{"compound": "Ba2TiMnSe6", "space_group": "P-3m1", "system": "+2.25% biaxial strain in the (0001) plane, other dimensions held", "method": "DFT-LDA", "remark": "not the ground state", "magnetic moment per atom [μB per atom]": 0.28}
{"compound": "FePtNi2N", "space_group": "P4/mmm", "method": "DFT-LDA", "remark": "not the ground state", "magnetic moment per atom [μB per atom]": 0.00}